Simulation summary

Crystal	System	Functional	Remark	Et − Ev (0/-1), a-InGaZn4O7 [eV]
N_O near the a-HfO2/a-InGaZn4O7 interface	mixed Ga/Zn coordination (1 Ga, 3 Zn), 2.9 Å inside a-InGaZn4O7 from interface 2	r²SCAN	one site in one model; a metastable level in HSE06; the glass itself may hold the carrier; the same calculation in HSE06 missed its lab check	1.01
interstitial O near the interface of amorphous Al2O3 on amorphous InGaZn4O7	0.1 Å into the amorphous Al2O3 from interface 1, bonded to 2 O at charge +2, bonded to 2 Al + 3 Zn at charge -2	HISS	one site in one model; a metastable level in HSE06; the defect moves or rebonds away from this site; not converged with the cell's size; the same calculation in HSE06 missed its lab check	2.13